Formula	Space group	Case	Method	Remark	Result
hexagonal CHfRuW	P-6m2, no. 187	neutral H in an interstitial position, supercell of 32 atoms	PBEsol+DMFT	-	long-time d-shell moment in the paramagnet (maximum over sites) 0.094 μB; largest instantaneous d-electron local moment 1.577 μB
monoclinic Ag$_4$AuSn	Pm, no. 6	-	hybrid DFT (HSE06)	-	average volume per atom 18.7 A^3/atom
Pb2FeBiO6	C2/m	(010) surface, 8.5 Å film	hybrid DFT (HSE06)	not the ground state	computed E$_g$ 1.78 eV
orthorhombic BiInMg$_2$ (1 0 0)	Pmmn, no. 59	13.3-Å-thick slab	r²SCAN+D4+SOC	doubtful: the cells may differ in a second way, such as a distortion that only some of them made, so their differences needn't come from the stated change	γ$_{surf}$ 0.35 J m⁻²
tetragonal F$_5$H$_4$K	I4$_1$/a, no. 88	Se replacing F (3-fold site), 1 out of 20	GW (G₀W₀@r²SCAN)	doubtful	computed largest E$_g$ near the Fermi energy 5.227 eV
tetragonal Ge$_6$SiSn	I-4, no. 82	-	evGW0@r²SCAN	-	computed largest E$_g$ near the Fermi energy 0.698 eV; computed energy separation between the highest filled and lowest empty states 0.698 eV
(100)-oriented monoclinic BaAgBiS3 surface	P2_1/m	8.2 Å thin film	HLE17	-	electron affinity 5.54 eV
InAlTe3	Cmc21	-	PBEsol+D3(BJ)	-	formation enthalpy -0.26 eV/atom
In4Se3S	-	neutral Se vacancy (site 3 of 6) in a sheet, 32-atom cell, from the pure elements	r²SCAN+rVV10	doubtful: it includes the strain energy of another functional's geometry	defect formation enthalpy ΔH$_f$ 2.52 eV
orthorhombic CdMgTe$_5$Zn$_3$ (1 0 0)	Imm2, no. 44	8.8-Å-thick slab	HSEsol	-	electron affinity 3.32 eV
rhombohedral AgAlAu$_4$Mg$_2$	R-3m, no. 166	-	r²SCAN+SOC	-	electronic density of states near the Fermi level (within about 0.4 eV) 0.252 states/eV per atom
BaMgF4	Cmcm	(010) surface, 14.4 Å film	hybrid DFT (HSE06)	-	E$_{vac}$ − E$_{VBM}$ 9.71 eV
Cs2Na3LiAs2	Pm	Pb substituting for Na (next to 3 As, 1 Li and 2 Na), 1 in 12	DFT (r2SCAN)	doubtful: the moment doesn't fit the electron count, so bands are partly filled on this k-mesh	net magnetic moment of the simulation cell (spin only) 0.750 μB; largest single-site spin moment (m$_{max}$) 0.145 μB
monoclinic C$_4$HfMoNb$_2$	C2/m, no. 12	-	BEEF-vdW	-	computed E$_g$ 0.00 eV
Ag$_2$In	-	(101)-cut slab, t$_{film}$ ≈ 8 Å, surface ∥ parent {610}_cubic, outermost In → Sn	BEEF-vdW	doubtful	electronic density of states near the Fermi level (within about 0.2 eV) 0.362 states/eV per atom
monoclinic Mn$_3$O$_8$Te	P2, no. 3	neutral Li in an interstitial position, 24-atom supercell, referenced to the pure elements	r²SCAN+rVV10	doubtful: it includes the strain energy of another functional's geometry	defect formation enthalpy ΔH$_f$ -2.42 eV